Li2ZnGeO4 (C2/m, no. 12), (0 1 0) surface, film 5.8 angstroms in thickness; GGA-PBEsol; surface formation energy: 1.2 J/m2